SrCF (C2/m) by r²SCAN -> Sr RMS displacement per axis at 0 K 0.042 angstrom, C RMS displacement per axis at 0 K 0.073 angstrom, F RMS displacement per axis at 0 K 0.065 angstrom
AlSiO3(OH) (P21/c) by r²SCAN -> Al RMS displacement per axis at 0 K 0.041 angstrom, H RMS displacement per axis at 0 K 0.115 angstrom, Si RMS displacement per axis at 0 K 0.039 angstrom, O RMS displacement per axis at 0 K 0.048 angstrom
Na6MnSe4 (P6_3mc) by r2SCAN+rVV10 -> Na RMS displacement per axis at 0 K 0.076 angstrom, Mn RMS displacement per axis at 0 K 0.049 angstrom, Se RMS displacement per axis at 0 K 0.050 angstrom
YIn2AlS6 (C2/c) by r2SCAN+rVV10 -> Y RMS displacement per axis at 0 K 0.046 angstrom, In RMS displacement per axis at 0 K 0.043 angstrom, Al RMS displacement per axis at 0 K 0.053 angstrom, S RMS displacement per axis at 0 K 0.054 angstrom
Rb2Pd3S4 (Fmmm) by r²SCAN -> Rb RMS displacement per axis at 0 K 0.059 angstrom, Pd RMS displacement per axis at 0 K 0.041 angstrom, S RMS displacement per axis at 0 K 0.055 angstrom
Mn3(PO4)2 (P21/c) by r2SCAN+U -> Mn RMS displacement per axis at 0 K 0.047 angstrom, P RMS displacement per axis at 0 K 0.041 angstrom, O RMS displacement per axis at 0 K 0.059 angstrom
B31 NiSi by r²SCAN -> Ni RMS displacement per axis at 0 K 0.039 angstrom, Si RMS displacement per axis at 0 K 0.047 angstrom
AgGaCr4Se8 (F-43m) by r²SCAN -> Ag RMS displacement per axis at 0 K 0.044 angstrom, Ga RMS displacement per axis at 0 K 0.043 angstrom, Cr RMS displacement per axis at 0 K 0.043 angstrom, Se RMS displacement per axis at 0 K 0.040 angstrom
Lu2Si2O7 (C2/m) by r²SCAN -> Lu RMS displacement per axis at 0 K 0.030 angstrom, Si RMS displacement per axis at 0 K 0.039 angstrom, O RMS displacement per axis at 0 K 0.056 angstrom
CaAl2SiO6 (Cc) by r²SCAN -> Ca RMS displacement per axis at 0 K 0.046 angstrom, Al RMS displacement per axis at 0 K 0.043 angstrom, Si RMS displacement per axis at 0 K 0.039 angstrom, O RMS displacement per axis at 0 K 0.053 angstrom
half-Heusler ZrNiSn (F-43m) by r²SCAN -> Zr RMS displacement per axis at 0 K 0.034 angstrom, Ni RMS displacement per axis at 0 K 0.039 angstrom, Sn RMS displacement per axis at 0 K 0.033 angstrom
Sr2TeI2 (P-3m1) by r2SCAN+rVV10 -> Sr RMS displacement per axis at 0 K 0.048 angstrom, Te RMS displacement per axis at 0 K 0.043 angstrom, I RMS displacement per axis at 0 K 0.048 angstrom